1. PdNiSi2(100) surface [Pmn21], film 8.5 angstroms in thickness: GGA-PBE (remark: doubtful: it includes the strain energy of another functional's geometry) surface energy 1.70 J/m2
2. TaNbP2 [Imm2], (100) surface, 5.0 Å film: GGA-PBE (remark: doubtful: it includes the strain energy of another functional's geometry) surface energy 2.81 J/m2
3. β-TaNO(001) surface [P21/c], film 10.3 angstroms in thickness: rVV10 (remark: doubtful: it includes the strain energy of another functional's geometry) surface energy 1.89 J/m2
4. ReSTe [F-43m], (001) surface, 5.0 Å film: GGA-PBE (remark: doubtful: it includes the strain energy of another functional's geometry) surface energy 0.47 J/m2
5. Ga2AlP3(100) surface [I-4m2], film 7.7 angstroms in thickness: GGA-PBE (remark: doubtful: it includes the strain energy of another functional's geometry) surface energy 0.82 J/m2
6. β-Si3N4(0001) surface, film 5.8 angstroms in thickness: GGA-PBEsol surface energy 2.81 J/m2; vs lab value: Si3N4 (phase not stated): mean surface energy = 1.8 J/m² (powder, clean, not oxidised)
7. pyrite-type PdSe2(100) surface, film 12.4 angstroms in thickness: GGA-PBE (remark: doubtful: it includes the strain energy of another functional's geometry) surface energy 0.09 J/m2
8. KSn2AsBr2(11-20) surface [P-6m2], film 6.3 angstroms in thickness: PET-OMAD-S (machine-learned potential) surface energy 0.33 J/m2
9. TiNb2CN2(110) surface [I4mm], film 8.8 angstroms in thickness: rev-vdW-DF2 (remark: doubtful: it includes the strain energy of another functional's geometry) surface energy 1.71 J/m2
10. PtNiSi2 [Pmc21], (010) surface, 17.6 Å film: GGA-PBE surface energy 1.96 J/m2
11. Sc3AlN4(010) surface [P21/m], film 6.2 angstroms in thickness: GGA-PBEsol surface energy 2.62 J/m2
12. α-PbO2-type GeO2(010) surface [Pbcn], film 8.1 angstroms in thickness: SevenNet-0 (machine-learned potential) surface energy 1.15 J/m2
13. NbCoNiSi2(100) surface [I-4m2], film 7.1 angstroms in thickness: SevenNet-0 (machine-learned potential) surface energy 1.90 J/m2
14. Fe3CoPdNi(010) surface [Cm], film 3.6 angstroms in thickness: EAM (force field) surface energy 1.75 J/m2
15. Cd2ZnSTe2(010) surface [Imm2], film 8.6 angstroms in thickness: DFT-LDA surface energy 0.40 J/m2
16. In5As4Sb(100) surface [I-4m2], film 4.4 angstroms in thickness: GGA-PBEsol surface energy 0.44 J/m2
17. Ru2ZnGe [P4/mmm], (110) surface, 6.3 Å film: r²SCAN+rVV10 (remark: doubtful: it includes the strain energy of another functional's geometry) surface energy 2.00 J/m2
18. InBP2 [R3m], (11-20) surface, 7.4 Å film: PET-MAD-S 1.6 (machine-learned potential) surface energy 0.31 J/m2
19. YNbO4(100) surface [P21], film 15.6 angstroms in thickness: GGA-PBEsol (remark: doubtful: it includes the strain energy of another functional's geometry) surface energy 1.05 J/m2
20. HfWO4(010) surface [Pmmm], film 10.3 angstroms in thickness: WC surface energy 1.28 J/m2
21. w-AlN(11-20) surface, film 9.3 angstroms in thickness: DFT-LDA (remark: doubtful: it includes the strain energy of another functional's geometry) surface energy 2.54 J/m2
22. ZrVC2(10-10) surface [R-3m], film 3.6 angstroms in thickness: GGA-PBEsol surface energy 2.84 J/m2
23. CoCuAl(110) surface [F-43m], film 5.9 angstroms in thickness: r²SCAN (remark: doubtful: it includes the strain energy of another functional's geometry) surface energy 1.15 J/m2
24. stishovite (SiO2) [P42/mnm], (110) surface, 5.9 Å film: GGA-PBE (remark: doubtful: it includes the strain energy of another functional's geometry) surface energy 0.98 J/m2; vs lab value: SiO2 (amorphous): mean surface energy = 0.259 J/m² (296 K, surface in air, HF solution calorimetry)
25. Al2Cu(100) surface [C2/m], film 13.4 angstroms in thickness: LDA (VWN) (remark: doubtful: it includes the strain energy of another functional's geometry) surface energy 1.12 J/m2
26. AgCuSn(001) surface [I4/mmm], film 12.6 angstroms in thickness: GGA-PBEsol surface energy 0.61 J/m2
27. YRu2Si2(100) surface [I4/mmm], film 8.3 angstroms in thickness: SevenNet-l3i5 (machine-learned potential) surface energy 2.11 J/m2
28. NiAl [P213], (001) surface, 11.6 Å film: GGA-PBEsol (remark: doubtful: it includes the strain energy of another functional's geometry) surface energy 2.19 J/m2
29. SrPbZrTiO6 [I-4], (100) surface, 8.6 Å film: GGA-PBE surface energy 0.91 J/m2
30. CsRbCu2O4(010) surface [Amm2], film 5.1 angstroms in thickness: rSCAN (remark: doubtful: it includes the strain energy of another functional's geometry) surface energy 0.18 J/m2
31. SnGeTe2 [C2/m], (11-20) surface, 8.6 Å film: PET-OMAD-S (machine-learned potential) surface energy 0.30 J/m2
32. Ti2CN [R-3m], (11-20) surface, 4.5 Å film: DFT-LDA surface energy 3.86 J/m2